First-principles data

monoclinic BiGeSr4 (C2/c, monoclinic) by r2SCAN meta-GGA => magnetic polarization J 0.015 T, spin polarization at the Fermi level -64 %
monoclinic F2IMn (C2/m, monoclinic) by r2SCAN+U+rVV10 => magnetic polarization J 0.76 T, spin polarization at the Fermi level 0.0 %
tetragonal Ni12SiSn3 (P4/mmm, tetragonal) by r2SCAN meta-GGA => magnetic polarization J 0.036 T, spin polarization at the Fermi level -46 %
chalconatronite (Na2Cu(CO3)2·3H2O) by r2SCAN+rVV10 => magnetic polarization J 0.060 T
Eu2ZnP2 (Cmc21) by r2SCAN meta-GGA => magnetic polarization J 1.39 T, spin polarization at the Fermi level 96 %
rhombohedral B2CoO6Si (R-3, rhombohedral) by r2SCAN+U => magnetic polarization J 0.42 T
Cr2FeNi (Pmmm) by r2SCAN meta-GGA => magnetic polarization J 0.85 T, spin polarization at the Fermi level -57 %
rhombohedral BaCl6U (R-3, rhombohedral) by r2SCAN+U => magnetic polarization J 0.086 T